- TiLuO3F (C2/m), nonmagnetic calculation: r2SCAN mass density 6.13 g/cm³, cohesive energy per atom 6.78 eV atom⁻¹
- barium rhodium germanide (BaRh2Ge2) (I4/mmm): r2SCAN mean atomic volume 21 Å³/atom